With DFT (PBEsol), we obtain for a neutral O-site vacancy (VO) (next to 1 Ge and 2 Sn) in ordered Sn0.5Ge0.5O2 (Cmmm) (24-atom supercell, elemental reference states) (remark: doubtful: it includes the strain energy of another functional's geometry) an energy of formation of 3.90 eV.
Calculations on a 2D sheet of GaS (R-3m) (thickness of 2 layers) with rev-vdW-DF2 yield a cleavage energy Ecl of 0.27 J m-2.
With SevenNet-l3i5 (machine-learned potential), we obtain for a neutral Au-site vacancy (VAu) in AuCrS2 (R-3m) (28-atom supercell, elemental reference states) an energy of formation of 0.21 eV.
Calculations on CoNiSi2 (Pmn21) with PW91 yield an electronic density of states near the Fermi level (within about 0.2 eV) of 0.352 states/eV per atom.
With PET-MAD-S 1.6 (machine-learned potential), we obtain for neutral interstitial B (B_i) in tetragonal WSi2 (I4/mmm) (27-atom supercell, elemental reference states) an energy of formation of 2.73 eV.
Calculations on P at the O position (PO) in ilmenite-type LiAsO3 (R-3) (1 out of 24) with DFT-LDA yield a total spin magnetic moment of the cell of 1 Bohr magnetons and a maximum atom-resolved spin moment of 0.721 Bohr magnetons.
With PET-MAD-S 1.6 (machine-learned potential), we obtain for CSi3 (R3m) an atomic volume of 14.6 Å3/atom.
Calculations on LaLuY2O6 (Cm) with PET-OMat-S (machine-learned potential) yield an atomic volume of 14.3 Å3/atom.
With MACE-MPA-0 (machine-learned potential), we obtain for RuRh2Al3 (P-3m1) an aggregate shear-wave velocity VS of 4.024 km s⁻¹ and a ΘD (elastic) of 558.3 K.
With DFT (PBEsol), we obtain for a (001)-oriented surface of B20 CoSi (P213) (8.8 Å thick film) a work function φ of 4.59 eV. In the lab, CoSi (P213) shows a work function of 4.87 eV (polycrystal).
With DFT (PBEsol), we obtain for Mg3Se2S (Cmc21) an atomic volume of 24.9 Å3/atom.
With DFT (PBEsol), we obtain for SnPI (Cm) an atomic volume of 30.3 Å3/atom.
With DFT (PBEsol), we obtain for Ge at the Al position (GeAl) in NiCuAl (P3m1) (dopant: Ge, 25%) an electronic density of states near the Fermi level (within about 0.4 eV) of 0.580 states/eV per atom.
With DFT (PBEsol), we obtain for AlGa2BN4 (Amm2) an electron band mass of 0.43 mₑ.
Calculations on a (110)-oriented surface of cubic AlP (13.6 Å thick film) with PBE+D3(BJ) yield a valence band maximum below the vacuum level of 5.72 eV.
With DFT (PBEsol), we obtain for TaVO5 (P21/m) a lattice parameter a of 3.897 angstrom, a b-axis length of 3.718 angstrom, a lattice parameter c of 12.39 angstrom, a D_calc of 5.768 g/cm^3, a mean NN distance of 1.804 angstrom and a conventional-cell β of 90.06 deg.
With DFT (PBEsol), we obtain for ordered Sc0.5In0.25Al0.25N (R-3m) an elastic stiffness constant C13 of 102.3 GPa, an elastic stiffness constant C33 of 423.3 GPa, an elastic stiffness constant C44 of 107.1 GPa, a Poisson's ratio (Voigt–Reuss–Hill average) of 0.256, a polycrystalline longitudinal sound velocity of 8.273 km s⁻¹ and an aggregate shear-wave velocity VS of 4.737 km s⁻¹.
Calculations on MoSi (P213) with DFT (PBEsol) yield a formation enthalpy of -0.43 eV per atom.
With PBE+D3(BJ), we obtain for ordered Sb2Se1.5Te1.5 (Cm) a formation enthalpy of -0.18 eV per atom.
With DFT (PBE), we obtain for ordered InSe0.25S0.75 (Pm) a lattice parameter a of 4.922 angstrom, a b-axis length of 4.044 angstrom, a lattice parameter c of 10.78 angstrom, a D_calc of 4.909 g/cm^3, a mean NN distance of 2.567 angstrom and a mean bond length at the Se site for 3-fold coordination of 2.681 angstrom.
Calculations on a neutral O-site vacancy (VO) (site 3 of 4) in ordered Sn0.25Ge0.25Si0.5O2 (C2) (24-atom supercell, elemental reference states) with r2SCAN+D3(BJ) (remark: doubtful: it includes the strain energy of another functional's geometry) yield an energy of formation of 4.21 eV.
Calculations on Na substituting for Mg in K2NiF4-type Rb2MgF4 (I4/mmm) (1 in 5) with DFT (PBE) yield a total spin magnetic moment of the cell of 1 Bohr magnetons and a maximum atom-resolved spin moment of 0.125 Bohr magnetons.
Calculations on a (110)-oriented surface of NbRu2Al (P4/mmm) (4.4 Å thick film) with DFT (PBEsol) yield a work function φ of 4.44 eV.
With HSE06 hybrid DFT, we obtain for a (110)-oriented surface of ordered Ge0.5Si0.5O2 (I41md) (4.3 Å thick film) a computed Eg^dir of 5.016 eV.